Simulation summary

1. tetragonal HgNaPS4 (No. 82): HSE06 electron effective mass m* 0.44 m0
2. Ca2MgTe2S (Immm): r²SCAN (remark: doubtful) electron effective mass m* 0.41 m0
3. tetragonal ordered In0.8Ga0.2P (No. 119): PBEsol electron effective mass m* 0.06 m0
4. tetragonal Pb2IrCoNb2 (No. 115): r²SCAN electron effective mass m* 1.39 m0
5. triclinic Cd6Mg2TeSSe6 (No. 1): PBEsol electron effective mass m* 0.10 m0
6. orthorhombic NaCN4H3O (No. 51): r2SCAN+D3(BJ) electron effective mass m* 2.20 m0
7. Cs2CuAs (Cmcm): r²SCAN electron effective mass m* 0.43 m0
8. tetragonal H4NI (No. 129), two-dimensional crystal, 1L nanosheet: HISS electron effective mass m* 0.52 m0
9. orthorhombic Ca2GeS4 (No. 70): PBEsol electron effective mass m* 0.57 m0
10. trigonal H2P2ZrO6 (No. 147), two-dimensional crystal, 1L nanosheet: HISS electron effective mass m* 1.02 m0
11. In3GaSe2S2 (Cm): r2SCAN+D3(BJ) electron effective mass m* 0.28 m0
12. PbGe3STe3 (Cm): LDA (remark: doubtful) electron effective mass m* 0.27 m0
13. Cd4Mg3ZnO8 (P1): r²SCAN electron effective mass m* 0.23 m0
14. monoclinic AlIn2PSbAs (No. 6): r2SCAN+rVV10 electron effective mass m* 0.05 m0
15. hexagonal ordered Cs0.5K0.5S (No. 189): PBEsol electron effective mass m* 0.53 m0
16. MgCd3S2Te2 (Cm): LDA electron effective mass m* 0.11 m0
17. cubic PbNiTh (No. 216): HSE06 electron effective mass m* 0.24 m0
18. orthorhombic MgBaO2 (No. 62): HISS+SOC electron effective mass m* 0.52 m0
19. Ge2ZrF8 (C2/m): HSE06 (remark: doubtful) electron effective mass m* 1.53 m0
20. WO3 (R-3c): PBEsol (remark: doubtful) electron effective mass m* 0.25 m0 [expt.: WO3 (P21/c): electron mass 0.9 m_e (298 K, approximate value)]
21. orthorhombic RbCs3Ge2Cl6Br2 (No. 38): LDA electron effective mass m* 0.27 m0
22. Li2Cu2TiS4 (I-42m): PBEsol electron effective mass m* 1.70 m0
23. BaScAuSe3 (P21/m): r²SCAN electron effective mass m* 0.29 m0
24. rhombohedral boron monoselenide (No. 160), two-dimensional crystal, 4 monolayers: HISS electron effective mass m* 0.29 m0
25. TiIrZnGa (F-43m): r2SCAN+SOC electron effective mass m* 1.78 m0
26. monoclinic yttrium niobate (No. 13): BLYP electron effective mass m* 1.89 m0
27. K2CdGeSe4 (I-42m): PBEsol electron effective mass m* 0.44 m0
28. tetragonal ZnLiKTe2 (No. 119): PBEsol electron effective mass m* 0.17 m0
29. rhombohedral MnPbZnMgO6 (No. 146): PBEsol electron effective mass m* 0.88 m0
30. Pb4Sn4S4Te3Se (Cm): N12 electron effective mass m* 0.14 m0
31. trigonal Pt3NiO8 (No. 164): rev-vdW-DF2 electron effective mass m* 1.83 m0
32. monoclinic Cr2CaSrO8 (No. 12): PBEsol electron effective mass m* 2.38 m0